Simulation summary

Compound	Symmetry	System	Functional	WF [eV]
Ag2NaTe2 (01-11) surface	#164	-	r2SCAN meta-GGA	5.2
Pd2Hg2Al	Cmmm	(170) surface	r2SCAN meta-GGA	4.5